DFT results

Calculations on a short-circuited W(110)/ZrO₂(001)/W(110) capacitor with a polar Pca2_1 film (8 cation planes thick, bcc W strained to fit the film, abrupt single-domain model, polarization counted from cubic fluorite, with 1/2 O removed for each outermost cation at its top interface, at the top electrode) with r2SCAN+rVV10 (remark: this method missed its lab check; includes any change in the interface's bonding) yield a change in electron barrier height on polarisation reversal (pointing away from the electrode minus towards it) of 0.04 eV and an effective interfacial screening length of 0.003 Å.
With RPBE on r2SCAN+rVV10 geometries, we obtain for a wurtzite Al₀.₈₆Sc₀.₁₄N(0001) film sandwiched between two Ta(111) electrodes under short-circuit boundary conditions (monodomain layer 8 cation planes thick, lower-fraction cation ordered into zigzag chains, abrupt junctions, bcc Ta strained to be commensurate with the layer) (remark: the same calculation in r2SCAN+rVV10 missed its lab check; an electrode reconstructed; includes any change in the interface's bonding) a change in electron barrier height on polarisation reversal (pointing away from the electrode minus towards it) of 0.08 eV.
With r2SCAN+rVV10, we obtain for an IrO₂(110)/PbTiO₃(001)/IrO₂(110) capacitor (P4mm film, O-terminated electrodes) under short-circuit conditions (11 cation planes thick, ending in TiO2, rutile IrO2 strained to fit the film, abrupt single-domain model) (remark: this method missed its lab check; an electrode reconstructed; a band edge is near the Fermi level in r2SCAN+rVV10, so carriers may spill into the film; includes any change in the interface's bonding) a change in electron barrier height on polarisation reversal (pointing away from the electrode minus towards it) of 0.46 eV and an effective interfacial screening length of 0.026 Å.
Calculations on a short-circuited Mo(110)/HfO₂(001)/Mo(110) capacitor with a polar Pca2_1 film (8 cation planes thick, bcc Mo strained to fit the film, abrupt single-domain model, polarization counted from cubic fluorite, with 1/2 O removed for each outermost cation at its top interface, at the bottom electrode) with r2SCAN+rVV10 (remark: this method missed its lab check; includes any change in the interface's bonding) yield a change in electron barrier height on polarisation reversal (pointing away from the electrode minus towards it) of -0.74 eV and an effective interfacial screening length of -0.061 Å.
Calculations on a polar o-phase (Pca21) Hf₀.₅Zr₀.₅O₂ (111) layer between two grounded Pt (111) contacts (6 cation planes thick, ordered alloy, fcc Pt strained to fit the film, abrupt single-domain model, polarization counted from cubic fluorite, with 1/2 O added and 1/2 H added for each outermost cation at its top interface, at the bottom electrode) with TASK on r2SCAN+rVV10 geometries (remark: the same calculation in r2SCAN+rVV10 missed its lab check; an electrode reconstructed; includes any change in the interface's bonding) yield a change in electron barrier height on polarisation reversal (pointing away from the electrode minus towards it) of 0.18 eV.
With LDA on r2SCAN+rVV10 geometries, we obtain for a short-circuited WSi₂(110)/wurtzite ZnO(0001)/WSi₂(110) capacitor (N = 8 cation planes, tetragonal WSi₂ strained to the film's in-plane lattice constants, abrupt interfaces, single-domain polarization) (remark: the same calculation in r2SCAN+rVV10 missed its lab check; the electrode is strained by up to 5.8%; carriers spilled into the film in r2SCAN+rVV10, so barriers and fields reflect a pinned band edge, not the interface; includes any change in the interface's bonding) a change in electron barrier height on polarisation reversal (pointing away from the electrode minus towards it) of -0.91 eV.
With RPBE on r2SCAN+rVV10 geometries, we obtain for a RuO₂(101)/PbZr₀.₅Ti₀.₅O₃(001)/RuO₂(101) capacitor (P4mm film, O-terminated electrodes) under short-circuit conditions (11 cation planes thick, ending in (Zr,Ti)O2, ordered alloy, rutile RuO2 strained to fit the film, abrupt single-domain model) (remark: the same calculation in r2SCAN+rVV10 missed its lab check; the electrode is strained by up to 5.5%; an electrode reconstructed; sensitive to spin; includes any change in the interface's bonding) a change in electron barrier height on polarisation reversal (pointing away from the electrode minus towards it) of 1.09 eV.